## TiNb2Al9 [C2/m]
DFT (r2SCAN) results
average distance d_avg from Nb to the 12 nearest atoms: 2.821 Å